First-principles data

We ran r2SCAN on the (010) surface of RbLi6(BO3)2F (space group Pnma) (ending in Li over O, from the bulk band edges) and found that its ionization potential (IP) is 5.21 eV.